First-principles data

Boltzmann equation in r²SCAN+rVV10 predicts that Cd2Sn2Sb3As (C2) (remark: without scattering by electrons) has a κph anisotropy ratio (max/min, 300 K, r2SCAN-BTE) of 1.09, a 300 K lattice thermal conductivity (LTC) in the lowest-κ direction from r2SCAN Boltzmann transport calculations of 4.19 W/(m·K) and an average lattice thermal conductivity at 300 K (r2SCAN+rVV10) of 4.43 W/(m·K). isotropic Eliashberg theory in r²SCAN gives Sr2Ag5Zn5 (Pmmm) a Tc (isotropic Migdal–Eliashberg) of 0.8 K. r2SCAN predicts that Zn2GeS4 (I-42m) has a calculated electronic band gap of 2.92 eV. r2SCAN predicts that LiPdTl4 (I4/mcm) has a calculated electronic band gap of 0.00 eV. r²SCAN+rVV10 predicts that ZnInAsTe (R3m) has a theoretical density of 5.64 g/cm3, a decomposition energy (negative if stable) of 10 meV per atom and a cohesive energy per atom of 2.91 eV atom⁻¹. r2SCAN gives Ba2Cd6Sn3 (P-62m) an electrical resistivity due to phonon scattering at 300 K in the direction of highest conductivity, calculated with r²SCAN of 67.39 uOhm cm. r²SCANh gives wurtsalt ZnZrN2 a calculated electronic band gap of 3.18 eV. r2SCAN gives FeNi6 (R-3) a compression modulus of 214 GPa. HSE06 predicts that Li4Ca3Si2N6 (C2/m) has a calculated electronic band gap of 3.52 eV. r2SCAN gives GaCrO3(100) (C2/c) an ionization potential of 5.88 eV. Experiment gives CdGeP2 (I-42d) a thermal conductivity of 11 W/(m K) (298 K) and a thermal conductivity of 0.11 W/(cm K) (polycrystal, 298.2 K, n-type, stoichiometric). Boltzmann equation in PET-MAD, on a structure that the potential relaxed and DFT didn't gives cadmium germanium phosphide (I-42d) (temperature: 300) a MLIP-BTE fraction of phonon thermal conductivity arising from intermode tunneling at 300 K of 0.87 %, a four-phonon scattering fraction for heat-carrying phonons at 300 K (BTE, MLIP) of 11.9 %, a Λ50 at 300 K (phonon BTE, MLIP) of 317.7 nm, a MLIP lattice thermal conductivity in the a direction at 300 K from the phonon BTE of 13.19 W/(m·K), a κph,b (300 K, MLIP + BTE) of 13.19 W/(m·K) and a lattice thermal conductivity κL in the c direction at 300 K from the phonon BTE with a machine learning interatomic potential of 12.68 W/(m·K). r2SCAN predicts that gadolinium cuprate (I4/mmm) has a net spin moment of 0.00 μB/atom. Boltzmann equation in r²SCAN gives Gd7Ni2Te2 (Imm2) a proportion of κL due to wave-like phonon tunnelling at 300 K (Boltzmann equation, r2SCAN) of 7.51 % and an average phonon broadening relative to mode frequency at 300 K from the BTE with the r2SCAN functional of 1.56 %. r2SCAN predicts that Ga4AsP3 (P-43m) has a compression modulus of 84 GPa. r²SCAN with spin-orbit coupling predicts that stannite Cu2CdSiTe4 has an electronic band gap Eg at the r²SCAN+SOC level of 0.61 eV. r2SCAN gives Sc3AsSe2 (Immm) a r2SCAN resistivity of a square wire of width 8 nm at 300 K, including any spin-orbit correction of 29.8 uOhm cm, an electron Drude lifetime τD at T = 300 K from r2SCAN, with spin–orbit correction if any of 9.0 fs, a phonon-limited resistivity at 77 K from the Ziman formula (r2SCAN, including any spin-orbit correction) of 3.35 uOhm cm, a r2SCAN plasma energy including any spin-orbit correction of 4.67 eV, a r2SCAN phonon-limited temperature coefficient of resistivity α at 300 K with any correction for spin-orbit coupling of 0.369 % per K and an electrical resistivity anisotropy ratio (max/min) of 1.54. r²SCAN+rVV10 predicts that Rh3Pb2S2 (C2/m) has a plasma frequency for light polarized along a of 2.49 eV, a ħω_p,b of 2.29 eV, an intraband plasma frequency for c-axis polarisation of 1.86 eV and a plasma frequency maximized over polarization directions of 2.62 eV. r²SCAN+U gives NiMnP2O7 (C2) (remark: without LO-TO splitting) an ω_max(Γ) of 1120 cm⁻¹. r2SCAN gives the (10-1) surface of ScGa3N4 (Cm) an E_surf of 1.66 J m-2. PBEsol, from the optical spectrum gives Ti2NbSn (Fm-3m) (wavelength: 633, thickness: 10) a conduction-electron plasma energy of 3.77 eV. r²SCAN+rVV10 gives Ag2InGaTe2Se2 (C2) a compression modulus of 50 GPa. r²SCAN, Reuss's bound at 300 K gives YZrFe4 (F-43m) a r2SCAN Reuss-averaged bulk modulus at 300 K of 114.6 GPa. r2SCAN gives Sc4ZrN4 (I4/m) a ratio of the second-largest to the largest principal plasma energy of 1, a solar absorptance of a flat surface of 54 %, a visible light transmittance of a film 200 nm thick of 0.00 %, a −ε1/ε2 at 555 nm of 0.00, a reflectance at 555 nm of 27 % and a ΔR between polarizations at 555 nm of 22 points. r²SCAN with independent particles and HSE06's gap predicts that Y2Te4O11 (C2/c) (gap: HSE06, wavelength: 589, thickness: 500) has a polarization anisotropy of the absorption onset of 0.07 eV, an abs. coeff. (589 nm) of 0.00 per μm, a maximum theoretical power conversion efficiency (PCE) of a solar absorber layer 500 nm thick of 0.0 %, an independent-particle electronic dielectric constant of 4.22 and a Vd of 28.2.